Calculated properties

## gaseous Cr(CO)4(NH3), name: amminetetracarbonylchromium
ωB97M-V//ωB97X-D3(BJ) results
Cr 3d weight in the excess-electron MO of the relaxed anion: 38 %
C 2p weight in the excess-electron MO of the relaxed anion: 34 %
O 2p weight in the excess-electron MO of the relaxed anion: 14 %
fraction of the excess-electron orbital not spanned by the occupied free-atom shells at the anion equilibrium geometry: 7 %
RMS orbital radius of the additional electron in the relaxed negative ion: 1.9 Å